Calculated properties

intermetallic TaNi6Ga (space group P-6m2, hexagonal)
functional: SOGGA
density of states within about 0.4 eV of the Fermi energy: 0.618 states/eV per atom

BaMgSiS4 (space group P2_1/m, monoclinic), Cs-on-Ba substitution, 1/4 substitution
functional: vdW-DF-cx
remark: doubtful: it includes the strain energy of another functional's geometry
substitution energy E_sub: 2.78 eV

ordered Cd0.5Hg0.5S(110) (space group I-42d, tetragonal), 6.2 Å thick film
functional: HSE06
surface formation energy: 0.33 J/m2

intermetallic Co2NiGa3(110) (space group P4/mmm, tetragonal), 3.9 Å thick film
functional: r²SCAN+rVV10
remark: doubtful: it includes the strain energy of another functional's geometry
surface formation energy: 1.57 J/m2

SnGe2Se2Te (space group P3m1)
functional: BEEF-vdW
remark: doubtful: it includes the strain energy of another functional's geometry
formation energy per atom: -0.24 eV atom⁻¹

VTiCN (space group R3m, rhombohedral), neutral N monovacancy (next to 3 Ti and 3 V), simulation box of 32 atoms
functional: r2SCAN
density of states within about 0.4 eV of the Fermi energy: 0.463 states/eV per atom

ScInGaAlO6 (space group R3)
functional: r2SCAN
bulk modulus B_0: 149 GPa

TiNbCAs(11-20) (space group P-6m2, hexagonal), 8.1 Å thick film
functional: rMS-RPBEl
density of states within about 0.2 eV of the Fermi energy: 0.460 states/eV per atom

SmNi2Ge2 (space group I4/mmm), (100) surface, 4.1 Å film
functional: BEEF-vdW
work function φ: 4.07 eV

CaPb2O2Cl2, sheet
functional: LDA
VBM depth below vacuum: 6.41 eV

NbSe2Br2 (space group C2/m, monoclinic), 2D form, N = 2 layers
functional: MS1
VBM depth below vacuum: 5.37 eV

ordered Cd0.25Zn0.75S0.5Te0.5(11-20) (space group P3m1, trigonal), 4.1 Å thick film
functional: HSE06
VBM depth below vacuum: 6.31 eV

intermetallic Ti2W(110) (space group I4/mmm, tetragonal), 9.0 Å thick film
functional: HSE06
density of states within about 0.2 eV of the Fermi energy: 0.792 states/eV per atom

V2MoAu (space group P4/nmm)
functional: HSE06
remark: doubtful: it includes the strain energy of another functional's geometry
formation energy per atom: -0.08 eV atom⁻¹

francium rubidium manganese fluoride FrRbMnF6 (space group F-43m, cubic)
functional: r2SCAN
formation energy per atom: -2.99 eV atom⁻¹

NaBH3 (space group P-1, triclinic)
functional: PET-OMAD-S (machine-learned potential)
formation energy per atom: -0.31 eV atom⁻¹

intermetallic CaMg5La2 (space group I4/mmm, tetragonal)
functional: HSE06
calculated E_gap: 0.00 eV

ScZnSn (space group Pnma)
functional: HSEsol
density of states within about 0.4 eV of the Fermi energy: 0.423 states/eV per atom

Si7Ge2Sn5 (space group Cm, monoclinic), neutral Ge monovacancy (next to 1 Si and 3 Sn), 42-atom host supercell, chemical potentials taken from the elemental phases
functional: PET-OMat-S (machine-learned potential)
E_form: 1.32 eV

ordered In0.5Ga1.5NAs (space group Pm, monoclinic), Sn-on-As substitution (next to 3 Ga and 1 In), 1/8 substitution
functional: BEEF-vdW
remark: doubtful: it includes the strain energy of another functional's geometry
substitution energy E_sub: 1.70 eV

Ru3Co3Ni2Al4 (space group P2/m), (100) surface, 12.1 Å film
functional: r2SCAN
total magnetic moment per atom: 0.44 Bohr magnetons per atom

Co3PtNi2, (001) film, about 10 Å thick
functional: PBEsol
unit-cell parameter a: 3.589 angstrom
lattice parameter b: 3.589 angstrom
mean nearest-neighbor separation: 2.458 angstrom
vertical height h between the lowest and highest atoms: 8.744 angstrom

cobalt palladium sulfide Co8PdS8 (space group I4/mmm, tetragonal), Sn-on-Co substitution, 1/16 substitution
functional: PBEsol
substitution energy E_sub: 3.26 eV

calcium copper oxide Ca2CuO3 (space group Immm, orthorhombic)
functional: SOGGA
density of states within about 0.4 eV of the Fermi energy: 0.131 states/eV per atom